Computed values

crystal, symmetry, case, method, result
Ba2Cu4AsSb3, C222, "P substituting for Sb (4-fold site), 1 in 9", GGA-PBEsol, density of states within about 0.4 eV of the Fermi level 0.346 states/eV per atom
In3Te4, R-3m, "Cr substituting for In (site 1 of 2), 1 in 12", r²SCAN+rVV10, density of states within about 0.4 eV of the Fermi level 0.258 states/eV per atom; spin polarisation near the Fermi level 14.93 %; net spin moment of the cell 4.101 μB; largest spin moment on one atom 3.724 μB
PtAg3, Pm-3m, "substitutional Zn impurity at the Pt site (ZnPt), 1 in 8", r²SCAN+rVV10, density of states within about 0.4 eV of the Fermi level 0.247 states/eV per atom
Mo3VSe8, Pmm2, -, vdW-DF-cx, density of states within about 0.4 eV of the Fermi level 0.364 states/eV per atom